{"formula": "Si–N bond cleavage in Si(CH3)(OH)2-NHSiH3 (SiCN cluster model) by OH⁻ and N(CH3)4⁺ in aqueous solution", "case": "explicit solvation by 3 extra waters, 1 molar etchant in preassociated form, associative channel", "xc": "PBE0-D3(BJ)/SMD//B3LYP-D4", "remark": "this method missed its lab check; the change with temperature is unreliable; ωB97M-V's Si-N barriers are far below those from measured etch rates", "log10 of the Eyring rate constant per bond (s⁻¹) at 80 °C and 1 M preassociated etchant": 1.7}
{"formula": "the aqueous cleavage of the Si-Ge bond of Si(GeH3)3-GeH3 (a cluster model of SiGe) by HF2⁻ with NH4⁺", "case": "3 further explicit waters, etchant at 1 mol/L, its parts already together, direct path with no adduct", "xc": "LC-ωPBE-D3(BJ)/SMD//B3LYP-D4", "remark": "this method missed its lab check; the change with temperature is unreliable; ωB97M-V's barriers for Ge and SiGe are far above those from measured etch rates", "log10 of the Eyring rate constant per bond (s⁻¹) at 80 °C and 1 M preassociated etchant": -8.0}
{"formula": "breaking of the Ta-O bond in a cluster model of Ta2O5, TaO(OH)2-OTaO(OH)2, on reaction with H3PO4 in the aqueous phase", "case": "6 added explicit waters, c(etchant) = 1 mol/L, via initial addition of the new group to the metal", "xc": "LC-ωPBE-D3(BJ)/SMD//B3LYP-D4", "remark": "this method missed its lab check; the change with temperature is unreliable; the metal has fewer neighbors than in many solids, so may react far more easily than its film; the metal may hold too few waters; ωB97M-V's barriers on metals are below measured ones; forms with a further bridge, which can be much lower, were left out", "log₁₀(k_TST/s⁻¹) per bond (80 °C, [etchant] = 1 M)": 2.1, "log₁₀(k_TST/s⁻¹) per bond (160 °C, [etchant] = 1 M)": 4.0}
{"formula": "aqueous cleavage of the Si-N bond of the silicon oxynitride cluster model Si(OSiH3)2(NH2)-NHSiH3 by F⁻ with NH4⁺", "case": "explicit solvation by 3 extra waters, 1 molar etchant in preassociated form, associative channel", "xc": "PBE0-D3(BJ)/SMD//B3LYP-D4", "remark": "this method missed its lab check; the change with temperature is unreliable; ωB97M-V's Si-N barriers are far below those from measured etch rates", "log10 of the Eyring rate constant per bond (s⁻¹) at 80 °C and 1 M preassociated etchant": 4.2}
{"formula": "the aqueous cleavage of the Si-C bond of Si(OH)2-CH2 in the ring Si(OH)2CH2(SiH2CH2) (a cluster model of SiC or SiCO) by HF2⁻", "case": "3 further explicit waters, etchant at 1 mol/L, associative path", "xc": "LC-ωPBE-D3(BJ)/SMD//B3LYP-D4", "remark": "this method missed its lab check; the change with temperature is unreliable", "log₁₀(k_TST/s⁻¹) per bond (80 °C, [etchant] = 1 M)": -2.1}
{"formula": "the aqueous cleavage of the Si-C bond of SiF3-C(SiH3)3 (a cluster model of SiC or SiCO) by HF2⁻", "case": "3 further explicit waters, etchant at 1 mol/L, associative path", "xc": "ωB97M-V/C-PCM//B3LYP-D4", "remark": "this method missed its lab check; the change with temperature is unreliable; rough, as its top isn't a saddle", "log₁₀(k_TST/s⁻¹) per bond (80 °C, [etchant] = 1 M)": -2.9}
{"formula": "cleavage of the Ge–O bond of GeH3-OH by HF in the presence of H3O⁺ in water", "case": "explicit solvation by 3 extra waters, 1 molar etchant in preassociated form, associative channel", "xc": "ωB97M-V/C-PCM//B3LYP-D4", "remark": "this method missed its lab check; the change with temperature is unreliable", "log10 of the Eyring rate constant per bond (s⁻¹) at 80 °C and 1 M preassociated etchant": 10.1}
{"formula": "Si-C scission of SiF3-CH2F by HF2⁻ in water, modelling a low-k film before or after plasma exposure", "case": "microsolvated by 3 extra waters, 1 mol/L etchant, associative route", "xc": "DLPNO-CCSD(T)/CBS//B3LYP-D4 plus ωB97M-V/SMD solvation", "remark": "this method missed its lab check; the change with temperature is unreliable", "log₁₀(k_TST/s⁻¹) per bond (80 °C, [etchant] = 1 M)": -2.8}
{"formula": "scission of the Si-N bond of SiF3-NHSi(NH2)3 (a Si3N4 model cluster) by OH⁻ in aqueous solution", "case": "microsolvated by 3 extra waters, 1 mol/L etchant, associative route", "xc": "r2SCAN-D4/SMD//B3LYP-D4", "remark": "this method missed its lab check; the change with temperature is unreliable; ωB97M-V's Si-N barriers are far below those from measured etch rates", "log₁₀(k_TST/s⁻¹) per bond (80 °C, [etchant] = 1 M)": 5.4}
{"formula": "aqueous cleavage of the Si-C bond of SiF3-CH2SiH3 (a cluster model of SiC or SiCO) by HF with H3O⁺", "case": "explicit solvation by 3 extra waters, 1 molar etchant in preassociated form, associative channel", "xc": "LC-ωPBE-D3(BJ)/SMD//B3LYP-D4", "remark": "this method missed its lab check; the change with temperature is unreliable", "log10 of the Eyring rate constant per bond (s⁻¹) at 80 °C and 1 M preassociated etchant": -11.4}
{"formula": "the aqueous cleavage of the W-N bond of WO2(OH)-NHWO2OH (a cluster model of the oxidised surface of a nitride of W) by OH⁻", "case": "3 further explicit waters, etchant at 1 mol/L, hydrolysis", "xc": "r2SCAN-D4/SMD//B3LYP-D4", "remark": "this method missed its lab check; the change with temperature is unreliable; the metal has fewer neighbors than in many solids, so may react far more easily than its film; the metal may hold too few waters; ωB97M-V's barriers on metals are below measured ones; forms with a further bridge, which can be much lower, were left out", "log₁₀(k_TST/s⁻¹) per bond (80 °C, [etchant] = 1 M)": 11.4}
{"formula": "aqueous cleavage of the Si-O bond of Si(OH)3-OAs(OH)2 (a cluster model of arsenic-doped oxide) by HF with HCl", "case": "explicit solvation by 3 extra waters, 1 molar etchant in preassociated form, associative channel", "xc": "LC-ωPBE-D3(BJ)/SMD//B3LYP-D4", "remark": "this method missed its lab check; the change with temperature is unreliable", "log10 of the Eyring rate constant per bond (s⁻¹) at 80 °C and 1 M preassociated etchant": 4.5}
{"formula": "Al–N bond cleavage by aqueous HF in [Al(OH)3–NH2]⁻ (a cluster model of AlN in alkaline solution)", "case": "3 added explicit waters, c(etchant) = 1 mol/L, via initial addition of the new group to the metal", "xc": "DLPNO-CCSD(T)/CBS//B3LYP-D4 plus ωB97M-V/SMD solvation", "remark": "this method missed its lab check; the change with temperature is unreliable; the metal has fewer neighbors than in many solids, so may react far more easily than its film; the metal may hold too few waters; ωB97M-V's barriers on metals are below measured ones", "log₁₀(k_TST/s⁻¹) per bond (80 °C, [etchant] = 1 M)": 10.7}
{"formula": "the aqueous cleavage of the Si-N bond of Si(NH2)2(OH)-N(SiH3)2 (a cluster model of silicon nitride) by HF2⁻ with NH4⁺", "case": "3 further explicit waters, etchant at 1 mol/L, its parts already together, associative path", "xc": "r2SCAN-D4/SMD//B3LYP-D4", "remark": "this method missed its lab check; the change with temperature is unreliable; probably overstates the barrier, as another protonated group would leave first; another path, with a much lower barrier, may be taken instead; ωB97M-V's Si-N barriers are far below those from measured etch rates", "log10 of the Eyring rate constant per bond (s⁻¹) at 80 °C and 1 M preassociated etchant": 2.2}
{"formula": "Ge–O bond cleavage in GeH(SiH3)2-OH (a cluster model of SiGe) by F⁻ in aqueous solution", "case": "microsolvated by 3 extra waters, 1 mol/L etchant, associative route", "xc": "PBE0-D3(BJ)/SMD//B3LYP-D4", "remark": "this method missed its lab check; the change with temperature is unreliable; rough, as its top isn't a saddle", "log₁₀(k_TST/s⁻¹) per bond (80 °C, [etchant] = 1 M)": -2.0}
{"formula": "SiH2(NH2)-H + HO2⁻ reaction in water oxidizing the Si-H bond (cluster model of hydrogen-rich nitride or polysilazane)", "case": "3 additional explicit water molecules, 1 M etchant, stepwise oxidation", "xc": "r2SCAN-D4/SMD//B3LYP-D4", "remark": "this method missed its lab check; the change with temperature is unreliable; probably overstates the barrier, as another protonated group would leave first", "log₁₀(k_TST/s⁻¹) per bond (80 °C, [etchant] = 1 M)": 5.1}